optB88-vdW run on Mo6VW5 (Immm), lead substituting for molybdenum (Pb_{Mo}) (next to 2 V and 6 W), 1/12 substitution (remark: doubtful: it includes the strain energy of another functional's geometry) finished: ΔE_sub = 3.4 eV
r2SCAN+D3(BJ)-ATM run on As3CS3Sc8 (R-3m), germanium substituting for arsenic (Ge_{As}), 1/6 substitution (remark: doubtful: it includes the strain energy of another functional's geometry) finished: ΔE_sub = 1.5 eV
DFT-PBEsol run on C5GeSi6 (Pm), nitrogen substituting for carbon (N_{C}) (site 3 of 5), 1/10 substitution finished: ΔE_sub = -0.3 eV
DFT (LDA) run on In3AlAs4 (Pm), Ge substituting for Al (site 1 of 2), 1 in 4 (remark: doubtful: it includes the strain energy of another functional's geometry) finished: ΔE_sub = 1.2 eV